First-principles data

- Rh9Ti3Y3Si2 (P-62m): r2SCAN (remark: metallic, and in good metals electrons carry most of the heat) K/μ 2.47, P-wave velocity VP 5.64 km s⁻¹, vt 2.89 km s⁻¹, average sound speed v_avg 3.24 km s⁻¹, Debye characteristic temperature 382 K, glass limit of κ_lat 0.99 W/m-K
- monoclinic Cu2SiS3 (Cc): r2SCAN K/μ 2.26, P-wave velocity VP 5.88 km s⁻¹, vt 3.10 km s⁻¹, average sound speed v_avg 3.47 km s⁻¹, Debye characteristic temperature 398 K, glass limit of κ_lat 1.0 W/m-K
- Sc4S (R-3m): r2SCAN (remark: metallic, and in good metals electrons carry most of the heat) K/μ 1.81, P-wave velocity VP 6.07 km s⁻¹, vt 3.42 km s⁻¹, average sound speed v_avg 3.81 km s⁻¹, Debye characteristic temperature 399 K, glass limit of κ_lat 0.89 W/m-K
- SnAuSr (Pnma): r2SCAN (remark: metallic, and in good metals electrons carry most of the heat) K/μ 1.76, P-wave velocity VP 3.41 km s⁻¹, vt 1.94 km s⁻¹, average sound speed v_avg 2.15 km s⁻¹, Debye characteristic temperature 215 K, glass limit of κ_lat 0.46 W/m-K
- Ga4InPt3Ca2 (P-4m2): r2SCAN (remark: metallic, and in good metals electrons carry most of the heat) K/μ 3.79, P-wave velocity VP 3.86 km s⁻¹, vt 1.71 km s⁻¹, average sound speed v_avg 1.93 km s⁻¹, Debye characteristic temperature 213 K, glass limit of κ_lat 0.56 W/m-K
- PtMgLa2O6 (R-3): r2SCAN K/μ 2.25, P-wave velocity VP 5.72 km s⁻¹, vt 3.02 km s⁻¹, average sound speed v_avg 3.38 km s⁻¹, Debye characteristic temperature 435 K, glass limit of κ_lat 1.2 W/m-K
- Cr2PbRb2O8 (R-3m): r2SCAN K/μ 2.41, P-wave velocity VP 3.72 km s⁻¹, vt 1.92 km s⁻¹, average sound speed v_avg 2.15 km s⁻¹, Debye characteristic temperature 254 K, glass limit of κ_lat 0.66 W/m-K
- Al3FeTa2 (P63/mmc): r2SCAN (remark: metallic, and in good metals electrons carry most of the heat) K/μ 1.39, P-wave velocity VP 6.02 km s⁻¹, vt 3.65 km s⁻¹, average sound speed v_avg 4.03 km s⁻¹, Debye characteristic temperature 488 K, glass limit of κ_lat 1.2 W/m-K
- RuCoMn6 (Cmmm): r2SCAN (remark: metallic, and in good metals electrons carry most of the heat) K/μ 1.55, P-wave velocity VP 5.38 km s⁻¹, vt 3.17 km s⁻¹, average sound speed v_avg 3.51 km s⁻¹, Debye characteristic temperature 440 K, glass limit of κ_lat 1.2 W/m-K
- Y3Se4 (C2/m): r2SCAN+rVV10 (remark: metallic, and in good metals electrons carry most of the heat) K/μ 1.49, P-wave velocity VP 4.39 km s⁻¹, vt 2.61 km s⁻¹, average sound speed v_avg 2.89 km s⁻¹, Debye characteristic temperature 287 K, glass limit of κ_lat 0.60 W/m-K
- MnGd3B7 (Cmcm): r2SCAN (remark: metallic, and in good metals electrons carry most of the heat) K/μ 1.18, P-wave velocity VP 6.52 km s⁻¹, vt 4.11 km s⁻¹, average sound speed v_avg 4.53 km s⁻¹, Debye characteristic temperature 593 K, glass limit of κ_lat 1.6 W/m-K
- C16H48Si8 (P-1): r2SCAN+rVV10 K/μ 1.97, P-wave velocity VP 3.51 km s⁻¹, vt 1.93 km s⁻¹, average sound speed v_avg 2.15 km s⁻¹, Debye characteristic temperature 300 K, glass limit of κ_lat 0.90 W/m-K
- Ga2SbAs (I-42d): r2SCAN+rVV10 K/μ 1.58, P-wave velocity VP 4.64 km s⁻¹, vt 2.71 km s⁻¹, average sound speed v_avg 3.01 km s⁻¹, Debye characteristic temperature 305 K, glass limit of κ_lat 0.65 W/m-K
- Pt5CoSb (P4/mmm): r2SCAN (remark: metallic, and in good metals electrons carry most of the heat) K/μ 2.72, P-wave velocity VP 4.28 km s⁻¹, vt 2.13 km s⁻¹, average sound speed v_avg 2.39 km s⁻¹, Debye characteristic temperature 279 K, glass limit of κ_lat 0.73 W/m-K
- Ba2BiGaO6 (Fm-3m): r2SCAN K/μ 1.69, P-wave velocity VP 5.62 km s⁻¹, vt 3.23 km s⁻¹, average sound speed v_avg 3.59 km s⁻¹, Debye characteristic temperature 444 K, glass limit of κ_lat 1.2 W/m-K
- InRu2Ge (P4/mmm): r2SCAN (remark: metallic, and in good metals electrons carry most of the heat) K/μ 2.78, P-wave velocity VP 5.23 km s⁻¹, vt 2.58 km s⁻¹, average sound speed v_avg 2.90 km s⁻¹, Debye characteristic temperature 350 K, glass limit of κ_lat 0.95 W/m-K